DFT (r2SCAN) gives Mo3Si (Pm-3n) (Cr3Si-type structure, in tension along [100], other stresses relaxed) (remark: past the first instability in r2SCAN) a d(Mo–Mo) (most elongated Mo–Mo bond, tensile strain ε = 35%) of 3.297 Å and a d(Mo–Mo) (most elongated Mo–Mo bond, tensile strain ε = 37.5%) of 3.358 Å.
DFT (r2SCAN) gives an ordered substitutional alloy with Cd occupying 1/16 of the Mo sites in molybdenum (Im-3m, #229) (charge-neutral Mo15Cd cell with Pm-3m symmetry, uniaxial tensile loading along [100], all other stress components relaxed to zero) a d(Mo–Mo) (most elongated Mo–Mo bond, tensile strain ε = 11.2%) of 3.671 Å, a d(Mo–Mo) (most elongated Mo–Mo bond, tensile strain ε = 12.5%) of 3.729 Å, a d(Mo–Mo) (most elongated Mo–Mo bond, tensile strain ε = 13.8%) of 3.789 Å and a d(Mo–Mo) (most elongated Mo–Mo bond, tensile strain ε = 15%) of 3.842 Å.